| Crystal | Symmetry | System | Method | Remark | Result |
|---|---|---|---|---|---|
| the second intermediate in the aqueous cleavage of the Ge-Si bond of Ge(OH)3-SiH3 (a cluster model of SiGe) by OH⁻ | - | 3 further explicit waters, etchant at 1 mol/L, associative path; at this point: with the bond broken and a new group on the center | ωB97M-V/SMD//B3LYP-D4 | - | intrinsic atomic orbital charge on the central Ge 1.76 e; intrinsic atomic orbital charge on the leaving Si -0.26 e |
| NiSi | Pnma | Nb on Ni's site | PBEsol + defect scattering theory | not checked against measurements | residual resistivity in the dilute limit (averaged over directions) 33.0 μΩ cm per at.% |
| rutile TiO$_2$ supercell (8 formula units) containing 1 interstitial H plus 1 Al substituting for Ti | - | lowest-energy configuration found, (110) film under +2% biaxial strain, space group P1, ideal rutile axes with a ≤ b | PBEsol on r2SCAN+rVV10 geometries | this method missed its lab check | optical permittivity along a 6.29; optical permittivity along b 6.34; optical permittivity along c 7.37 |
| isolated neutral V–Ru atom pair | - | lowest-lying state found, measured from the free-atom dissociation limit | scalar-relativistic PBE0 | not checked against measurements | interaction energy (0.25 Å apart) 10359.7 eV; interaction energy (0.3 Å apart) 6832.1 eV; interaction energy (0.35 Å apart) 4564.5 eV; interaction energy (0.4 Å apart) 3182.6 eV; interaction energy (0.45 Å apart) 2286.1 eV; interaction energy (0.5 Å apart) 1678.0 eV |
| amorphous In-Zn oxide (In:Zn = 1:2) | - | O atom (neighbours Zn at 2.05 Å (which has 4 O), In at 2.14 Å (3 O), In at 2.20 Å (6 O), In at 2.36 Å (6 O); 4.83 Å from the defect) at an O vacancy holding one H (charge 0; as H on metal; the missing O was bonded to 4 Zn; nearest metals Zn at 1.7 Å, Zn at 1.8 Å, Zn at 2.3 Å, Zn at 3.2 Å and Zn at 3.4 Å) | HSE06 on r2SCAN geometries | not checked against measurements; a learned potential made the glass; this form is never the stable one in HSE06 | isotropic ¹⁷O hyperfine coupling -44.6 MHz; principal ¹⁷O hyperfine value (smallest in size) -28.5 MHz; principal ¹⁷O hyperfine value (middle in size) -29.0 MHz; principal ¹⁷O hyperfine value (largest in size) -76.2 MHz |
| melt-quenched amorphous InGaZnO$_4$ (quench rate 3 K/ps) | - | O atom (bonded to 3 In and 1 Zn; 3.40 Å from the defect) at an O vacancy holding two H (charge +2; as one H on metal and a hydroxyl; the missing O was bonded to 1 In, 1 Ga and 2 Zn; nearest metals Ga at 1.9 Å, Zn at 2.1 Å, Zn at 2.5 Å, In at 2.6 Å and Ga at 3.5 Å) | r²SCAN | not checked against measurements; a learned potential made the glass; includes a lasting rearrangement of the glass; without the cell's charged background, about 0.2 eV higher per unit of positive charge; with the core hole its sign may differ | initial-state O 1s binding-energy shift (relative to its element's mean in the defect-free film) 0.20 eV; initial-state O 1s binding-energy shift (relative to the same atom without the defect) 0.37 eV |
| Si-terminated MnP-type IrSi(101) with a flat, clean surface | - | cut with its top layer 0.52 Å above the next (Si) layer, termination variant 1, primitive surface cell | r2SCAN + Boltzmann transport | this method missed its lab check on pure metals | diffuseness 1 - p of electron scattering (share of drift momentum lost, 0 if specular) 0.731; added resistivity times thickness per surface of a thick film (averaged over current directions) 24.33 μΩ cm nm; added resistivity times thickness per surface of a thick film (current along [010]) 0.36 μΩ cm nm; added resistivity times thickness per surface of a thick film (current along [10-1]) 48.43 μΩ cm nm; diffuseness 1 - p of electron scattering (share of drift momentum lost, 0 if specular) (before relaxation) 0.671; added resistivity times thickness per surface of a thick film (if it were fully diffuse) 33.29 μΩ cm nm |
| diamond-cubic Ge | - | monovacancy, N↑ − N↓ equivalent to 2 μB at q = -2 and 1 μB at q = -3 | HSE06 | the spin is unsure; such energies were too low in their lab check | vertical emission energy if radiative (electron capture at charge -2) 0.14 eV; vertical photoionization energy (electron release from charge -3) 0.25 eV; vertical emission energy if radiative (hole capture at charge -3) 0.54 eV; vertical photoionization energy (hole release from charge -2) 0.65 eV |
| aqueous cleavage of the Si-O bond of Si(C2H5)(OH)2-OSiH3 (a cluster model of a low-k film or a silane's monolayer) by water | - | associative mechanism, in pure water, 3 extra water molecules treated explicitly | ωB97M-V/SMD//B3LYP-D4 | this method missed its lab check; in ωB97M-V/SMD it lies below a neighboring minimum, so is no barrier from that side | Gibbs energy of the first transition state relative to the separated reactants (Si-O forms and 2 H transfers, 25 °C) 106.5 kJ/mol; Gibbs energy of the second transition state relative to the separated reactants (Si-O breaks and H transfer, 25 °C) 107.5 kJ/mol |
| (110)-oriented rock-salt SrO/BaO superlattice | - | 3 and 1 cation planes in turn, stress-free, space group Pmmm, pseudocubic axes a ≤ b | PBEsol on r2SCAN+rVV10 geometries | not checked against measurements | mean Born effective charge of O along a -2.53 e; mean Born effective charge of O along b -2.53 e; mean Born effective charge of O along c -2.54 e |
| VIr3 | Pm-3m | - | r2SCAN + Boltzmann transport with electron-phonon scattering | this method missed its lab check on Hall coefficients for a constant mean free path | ordinary weak-field Hall coefficient at 295 K (negative if electron-like) 3.32 ×10⁻¹⁰ m³/C; phonon-limited Hall mobility at 295 K 31 cm²/(V s) |
| β-Ga$_2$O$_3$ | - | carbon dopant on an oxygen site, O site surrounded by 3 Ga atoms averaging 1.91 Å away, m$_{tot}$(q = +4) = 0 μB, m$_{tot}$(q = +3) = 1 μB, q = +4 not in its ground-state configuration | r²SCAN | it has rearranged away from the named sites; one charge is never the lowest (negative U); an unsure charge correction; such values missed their lab check | relaxation energy (charge +4, from the geometry of charge +3) 1.46 eV; Huang Rhys factor (charge +4, from the geometry of charge +3) 38; effective phonon energy (charge +4, along the +4/+3 configuration coordinate) 33 meV; effective phonon energy (charge +3, along the +4/+3 configuration coordinate) 36 meV |
| gaseous ZnMe(OiPr) | - | name: isopropoxo(methyl)zinc | CCSD(T)//ωB97X-D3(BJ) | not checked against measurements | vertical ionization energy 9.36 eV; adiabatic ionization energy 8.98 eV |
| decomposition of chemisorbed or physisorbed CNH$_2$ to surface-bound CNH and H on Al/Sc-terminated Al$_3$Sc(111) | - | - | harmonic transition-state theory on r2SCAN+rVV10//rev-vdW-DF2 | the same calculation in rev-vdW-DF2 missed its lab check on barriers | log10 of the forward rate constant in s⁻¹ (200 °C) 2.6; log10 of the forward rate constant in s⁻¹ (300 °C) 4.5; log10 of the forward rate constant in s⁻¹ (400 °C) 5.9; log10 of the backward rate constant in s⁻¹ (300 °C, per site at unit coverages) 1.0 |
| Si-I | - | complex of a substitutional gold dopant and carbon at an interstitial site, charge -2, Cs symmetry, local vibrational mode: the highest of 2 | r²SCAN | - | harmonic wavenumber 999 cm-1; harmonic wavenumber (64-site cell, one k-point) 991 cm-1; harmonic wavenumber (¹³C in place of ¹²C at the defect's C) 966 cm-1; harmonic wavenumber (³⁰Si in place of ²⁸Si at a Si 1.81 Å from the defect's C) 996 cm-1 |
| wurtzite ZnO | P6$_3$mc, #186 | complex of a copper dopant on a zinc site and a nitrogen dopant on an oxygen site, charge 0, spin 1, about C1 symmetry, nucleus: O with 3 Zn at 1.97 to 1.98 Å and 1 Cu at 1.98 Å, 1.98 Å from the atom with the most spin | HSE06 | - | isotropic ¹⁷O hyperfine coupling a -11.3 MHz; axial ¹⁷O hyperfine coupling b (A∥ = a + 2b) -5.63 MHz; quadrupole coupling eQVzz/h of ¹⁷O -0.67 MHz; field-gradient asymmetry η 0.31; net spin on the atom (in its Voronoi cell) 0.074 electrons; net s spin on the atom (in its PAW sphere) 0.003 electrons |
| Co(CO)$_3$(NO)/Co(0001), clean surface | - | molecular adsorbate, areal density 1.19 nm⁻² | rev-vdW-DF2 | - | shortest bond from adsorbate N to surface Co 1.79 Å |
| isolated neutral Sc–Ag atom pair | - | lowest state identified, atoms colliding head-on, vs. initial relative kinetic energy | scalar-relativistic LDA | not checked against measurements | distance of closest approach (at 1000 eV) 0.594 Å; distance of closest approach (at 3000 eV) 0.4072 Å |
| amorphous oxide of In and Ga in the atomic ratio 1:1 | - | O atom (bonded to 2 In and 1 Ga; to 1 In and 2 Ga without the defect; 2.51 Å from the defect) at an O vacancy holding one H (charge +1; as H on metal; the missing O was bonded to 2 In and 2 Ga; nearest metals In at 2.2 Å, Ga at 2.4 Å, Ga at 2.4 Å, In at 2.8 Å and Ga at 3.4 Å) | LAK on r2SCAN geometries | such values missed their lab check; a learned potential made the glass | quadrupole coupling C_Q of ¹⁷O 4.19 MHz |
| CN overlayer on the Al-terminated (110) face of γ-TiAl | - | 1.37 nm² surface supercell | rev-vdW-DF2 | the surface itself rearranges; lies above a mixture of thinner and denser layers in rev-vdW-DF2 | work function (5.8 per nm²) 4.31 eV; mean Bader charge per adsorbate (5.8 per nm²) -2.87 e; work function (7.3 per nm²) 4.37 eV; mean Bader charge per adsorbate (7.3 per nm²) -2.96 e |
| gaseous AsHBr2 | - | name: dibromoarsine | binary-encounter-Bethe (BEB) theory on Hartree-Fock orbitals with an ωB97M-V threshold | not checked against measurements | peak total electron-impact ionization cross section 12.0 Å²; electron energy at the peak of the ionization cross section 60 eV |
| Zr-doped SrTiO$_3$ perovskite (6 Zr replacing Ti per 8 f.u.) | - | single-domain crystal at 0 K modeled by one zero-stress SQS, strain held fixed, space group P21, pseudocubic lattice constants a ≤ b ≤ c | LDA | not checked against measurements; the cell is polar, so this may be a frozen ferroelectric's response; omits the quantum motion that keeps real SrTiO3 non-polar | permittivity between fields of ±1 MV/cm (along a) 50.7; polarization induced by 1 MV/cm (along a) 4.40 μC/cm²; energy density stored at 1 MV/cm (along a) 2.19 J/cm³ |
| rutile TiO2 with 1 In for Ti and 1 interstitial Li in 8 formula units | - | lowest arrangement found, stress-free, space group P1, the ideal rutile cell's axes a ≤ b | r2SCAN+rVV10 | not checked against measurements; functionals disagree on how polar it is; undoped rutile TiO2 comes out much too soft; includes local shifts around the defects | mean polar displacement of Ti along a 0.019 Å; mean polar displacement of Ti along b 0.034 Å; mean polar displacement of Ti along c 0.013 Å |
| amorphous SiO2 with 4.1 OH per nm² | - | reaction C2H2N3* + H2 → triazole + H* at a full inhibitor layer of 1,2,4-triazole (bound by triazole + OH* → C2H2N3* + H2O; 3.4 per nm²), 1.45 nm² cell, gas at 10 Pa | transition-state theory on rev-vdW-DF2//r2SCAN+rVV10 | r2SCAN+rVV10 missed its lab check on layers' densities and losses; one patch of a glass that a learned potential made; the loss may only thin the layer; the slab has a lower form | log10 of the net rate per site in s⁻¹, ignoring competing reactions (150 °C) -12.7; log10 of the net rate per site in s⁻¹, ignoring competing reactions (250 °C) -9.8; log10 of the net rate per site in s⁻¹, ignoring competing reactions (350 °C) -7.9; log10 of the net rate per site in s⁻¹, ignoring competing reactions (450 °C) -6.5 |